reaction Ru(acac)2(CO)2* → Ru(CH3C(O)CHC(CH2)O)(acac)(CO)2* + H* on Ru(0001) precovered with 5.0 CH3 per nm², 1.59 nm² cell, acac: acetylacetonate | RPBE//rev-vdW-DF2 (remark: any barrier to entering the layer is left out) | energy of the transition state relative to the gas-phase reactant 2.60 eV
the reaction Rh(EtCp)(cod)* → Rh(cod)* + (EtCp)* on Rh(100), cod: 1,5-cyclooctadiene | RPBE//rev-vdW-DF2 (remark: only an estimate, as no saddle converged) | energy of the transition state relative to the gas-phase reactant 0.82 eV
reaction Mo(CH2CHCH2)Cp(CO)2* → Mo(CH2CHCH)Cp(CO)2* + H* on Mo(110) precovered with 11.4 O per nm², 1.75 nm² cell | RPBE//rev-vdW-DF2 (remark: the layer has a lower arrangement that the search missed; the layer rearranges into a higher form than its reference, and a lower one may exist) | energy of the transition state relative to the gas-phase reactant 2.18 eV | energy of the transition state less that on the clean surface, both relative to the gas 3.65 eV
the reaction Ir(EtCp)(cod)* → Ir(EtCp)* + cod* on Ir(111) precovered with 5.6 NH per nm², 1.61 nm² cell, cod: 1,5-cyclooctadiene | RPBE//rev-vdW-DF2 (remark: the layer has a lower arrangement that the search missed; the search may have missed a lower arrangement of the layer; the path may rise further; only an estimate, as no saddle converged; DFT didn't follow the whole path) | energy of the transition state relative to the gas-phase reactant 2.82 eV
the reaction Ni(CH2CHCH2)(Cp)* → Ni(CH2CHCH)(Cp)* + H* on Ni/Si-terminated NiSi(111) precovered with 5.2 Cl per nm², 1.16 nm² cell | rev-vdW-DF2 (remark: this method missed its lab check on clean surfaces' barriers; the layer rearranges into a higher form than its reference, and a lower one may exist; the search may have missed a lower arrangement of the layer; the barrier may be too low, as DFT didn't follow the whole path; any barrier to entering the layer is left out) | energy of the transition state relative to the gas-phase reactant -0.01 eV
reaction NiCp(NO)* → Ni(NO)* + (Cp)* on Ni-terminated δ-Ni2Si(100) (axes b < a < c) precovered with 7.6 H per nm², 1.05 nm² cell | optB88-vdW//rev-vdW-DF2 (remark: the same calculation in rev-vdW-DF2 missed its lab check on clean surfaces' barriers; the barrier may be too high, as the path starts above the reactants' lowest state; the layer rearranges into a higher form than its reference, and a lower one may exist) | energy of the transition state relative to the gas-phase reactant -0.82 eV